According to r2SCAN+rVV10, Cl8Li3Pu (space group R-3m) has a nearest neighbours (Li–Cl) of 2.42 Å and a nearest neighbours (Pu–Cl) of 2.52 Å.
At the r2SCAN level, As3Cu3Sm2 (space group Pnma) shows a nearest neighbours (Cu–As) of 2.44 Å and a nearest neighbours (Sm–As) of 2.89 Å.
At the r2SCAN+rVV10 level, FrNbBr6 (space group C2/c) shows a nearest neighbours (Nb–Br) of 2.52 Å and a nearest neighbours (Fr–Br) of 3.75 Å.
At the r2SCAN level, BaPt4B (space group P6/mmm) shows a nearest neighbours (Pt–B) of 2.21 Å, a nearest neighbours (Pt–Pt) of 2.79 Å and a nearest neighbours (Ba–Pt) of 3.20 Å.
According to r2SCAN, YAl2 (space group Fd-3m) has a nearest neighbours (Al–Al) of 2.78 Å and a nearest neighbours (Y–Al) of 3.26 Å.
According to r2SCAN+rVV10, FrS4Sb2 (space group P-1) has a nearest neighbours (S–S) of 2.09 Å, a nearest neighbours (Sb–S) of 2.43 Å and a nearest neighbours (Fr–S) of 3.51 Å.
According to r2SCAN+rVV10, BaCl8Tl2U (space group Pmmm) has a nearest neighbours (U–Cl) of 2.70 Å, a nearest neighbours (Ba–Cl) of 3.09 Å and a nearest neighbours (Tl–Cl) of 3.10 Å.
According to r2SCAN+rVV10, Cl6Cu2Fr2K (space group C2/m) has a nearest neighbours (Cu–Cl) of 2.18 Å, a nearest neighbours (K–Cl) of 3.00 Å and a nearest neighbours (Fr–Cl) of 3.54 Å.